Simulation summary

a C vacancy near the interface of SiO2 on 4H-SiC(11-20), 2.2 Å into the 4H-SiC from interface 2, at a site bonded to 4 Si | HISS (remark: one site in one model; a metastable level in HSE06; the defect moves or rebonds away from this site; a charge may be bound only by the small cell; the same calculation in HSE06 missed its lab check) | ε(-1/-2) − E_VBM, 4H-SiC 3.47 eV